r2SCAN+rVV10 gives single In atom on S-deficient freestanding monolayer 1T-ZrS<sub>2</sub>, one S atom removed from the top surface (at the highest point of the minimum-energy path through the sheet) (remark: the spin state depends on the k-mesh; the saddle is unconfirmed) a Hirshfeld spin population of In, N↑ − N↓ of 0.01 Bohr magnetons and a net spin moment of 1 Bohr magnetons.